Simulation summary

Cu (Fm$\bar{3}$m), Zr-O pair (Zr on Cu's site and interstitial O), 108-site cell, d$_{pair}$ = 1.97 Å, 4 host neighbors in common, CN(O–Cu) = 5 / r2SCAN (remark: not checked against measurements) / binding energy (positive for attraction) 1.160 eV